According to ωB97X-D3(BJ), the gas-phase ligand-exchange reaction ZrH₃Cl + BH₃ → ZrH₄ + BH₂Cl has a Zr-H distance (new bond in the first product) of 1.85 Å, a Zr-H Mayer bond order (new bond in the first product) of 0.96 and a Hirshfeld charge on the Zr in the first product of 0.73 e.